RPBE//r2SCAN+rVV10 run on Ru(0001), with a quarter layer of O in hcp hollows (2×2), reaction SiMe3(NMe2) → SiMe3* + NMe2* (dissociative adsorption), 1.01 nm² cell (remark: r2SCAN+rVV10 missed its lab check on barriers; a higher saddle may lie on the way) finished: transition-state energy relative to the adsorbed state = 1.67 eV, apparent activation energy (TS relative to the separated reactants) = 1.86 eV, ΔE‡_rev = 1.24 eV, overall reaction barrier, maximum energy rise from any state to a subsequent state = 1.86 eV
HSE06-D3(BJ)//r2SCAN+rVV10 run on MnCl2(10-14), reaction Mn(py)* + pyridine(g) → Mn(py)2* (py = pyridine) at a top Mn atom (originally bonded to 5 Cl), 1.58 nm² cell (remark: not checked against measurements; a state may be metastable) finished: ΔE_uptake of the ligand = -0.50 eV